Calculated properties

rhombohedral Ni2Co3 (No. 166) | DFT (PBEsol) | density of states within about 0.2 eV of the Fermi level 1.122 states/eV per atom | spin polarisation near the Fermi level -72.06 % | shear modulus (Hill average) 118.3 GPa | Young's modulus (Hill average) 304.2 GPa | elastic constant C11 428.4 GPa | elastic constant C12 157.0 GPa